Simulation summary

Compound	Space group	Case	Functional	Remark	Result	lab value
Mo4S4Se3Te	P1	I substituting for S (site 1 of 4), 1 in 8	optPBE-vdW	-	calculated widest gap near the Fermi level 0.556 eV; calculated gap between filled and empty levels 0.000 eV	-
K3NaCu2P2	Pm	Rb substituting for K (site 2 of 3), 1 in 12	HSEsol	-	calculated widest gap near the Fermi level 1.624 eV; calculated gap between filled and empty levels 1.624 eV	-
theta-Al2O3	C2/m, #12	point defect Pb_Al (4-fold site), on 1 of 16 sublattice sites	DFT-HSE06	doubtful: the cell isn't fully relaxed	calculated widest gap near the Fermi level 2.524 eV; calculated gap between filled and empty levels 1.242 eV; net spin moment of the cell 1 μB; largest spin moment on one atom 0.186 μB	undoped Al2O3 (θ, C2/m): band gap = 7.4 eV
IrPTe	Pca21	S substituting for P, 1 in 8	DFT-r2SCAN	-	calculated widest gap near the Fermi level 0.643 eV; calculated gap between filled and empty levels 0.000 eV	-